crystal & space group & system & method & local p-channel spin population (PAW-sphere projection) [electrons] \\
\hline
monoclinic HfO2 & P21/c & In on Hf's site next to N on O's site, charge +1, spin 1/2, on the O site with 3 Hf at a mean 2.08 Å, about C1 symmetry, nucleus: O with 3 Hf at 2.07 to 2.16 Å, 2.59 Å from the atom with the most spin & HSE06 & 0.027 \\